DFT results

HSE06 run on MgLa2GeO6 [R-3], C substituting for Ge, 1 in 4 finished: computed widest gap near the Fermi level = 5.522 eV, computed gap between filled and empty levels = 5.522 eV